We ran rev-vdW-DF2 on the dissociation of adsorbed CH3NC(CH2)NCH2 into adsorbed CH3NC(CH2)NCH and H on Ru(10-11) and found that its C-H bond length in the transition state (breaking bond) is 1.66 angstrom, its TS imaginary mode frequency with a frozen slab (absolute value) is 814 cm-1, its Q_ads^TS (Bader, net) is -1.02 e and its ZPE(TS) − ZPE(reactant state) is -0.16 eV. We ran rev-vdW-DF2 on the reaction CHCHCHCHCCHC* + O* → CCHCHCHCCHC* + OH* on Rh(111) and found that its C-H bond length in the transition state (breaking bond) is 1.41 angstrom, its d(H–O) at the transition state for the incipient bond is 1.28 angstrom, its TS imaginary mode frequency with a frozen slab (absolute value) is 1699 cm-1, its Q_ads^TS (Bader, net) is -1.36 e and its ZPE(TS) − ZPE(reactant state) is -0.15 eV.